With DFT (PBEsol), we obtain for diffusion of the interstitial O along the Σ5 (210)[001] symmetric tilt grain boundary in fluorite NiSi2 (remark: not checked against measurements; some host atoms leave their sites in the lowest form) a segregation energy referenced to the identical defect in bulk NiSi2 (negative values favor segregation) of -1.73 eV. Calculations on diffusion of the Ni vacancy along the coincidence interface of Si-terminated NiSi2(111) with Ta-terminated WC-type TaN(0001) (7:12 supercell match, relative rotation 10.9°, with the strain (-1% and -1%) applied to TaN) with DFT (PBEsol) (remark: the same calculation in r2SCAN missed its lab check; an idealized interface) yield a segregation energy referenced to the identical defect in bulk NiSi2 (negative values favor segregation) of -0.43 eV.